Compound; Symmetry; System; Functional; Result
BaAu; Cmcm; (1 5 0)-oriented surface; r2SCAN meta-GGA; surface energy 0.49 J/m²
MgCu4P2; P42/mnm; start: r²SCAN; G₀W₀@r2SCAN; "inelastic lifetime τ of 2 eV electrons in the G0W0 approximation 12.0 fs; G0W0 electron inelastic mean free path at 2 eV 7.4 nm; G0W0 quasiparticle lifetime of holes 2 eV below the Fermi level 8.9 fs; inelastic mean free path (IMFP) of 2 eV holes from G₀W₀ 3.1 nm; G0W0 electron inelastic mean free path at 5 eV 2.5 nm"
InGa4N5; I-4; -; HSE06 hybrid DFT; formation energy -0.40 eV/atom
CuZn2Au3Si2Te8; P2; -; r2SCAN's bands fitted to HSE06's (with spin-orbit coupling); band gap used in the calculation (HSE06 with spin-orbit coupling) 2.29 eV
Sr2Te5Br2; Cmcm; -; rev-vdW-DF2; formation energy -1.08 eV/atom
Si6BAs; R3m; -; r2SCAN meta-GGA; compression modulus 102 GPa
Cu5S2Cl3; P3m1; -; r2SCAN meta-GGA; "shear modulus μ 12 GPa; modulus of elasticity in tension 33 GPa"
Tl3TaO4; I-43m; (1 1 0)-oriented surface; r2SCAN meta-GGA; IP 5.60 eV
FeTiTe; F-43m; -; DD-r2SCANH with spin-orbit coupling; theoretical E_gap 1.62 eV
Tl2LaSbS4; P1; nonmagnetic calculation; r2SCAN+rVV10; "density 6.33 g cm⁻³; cohesive energy of the solid 4.01 eV/atom"
K4Tl8La4SeS11; Pm; -; r2SCAN meta-GGA; r2SCAN electronic dielectric constant 5.58
aluminum vanadate; C2/m; -; r2SCAN meta-GGA; average volume per atom 10.6 Å³/atom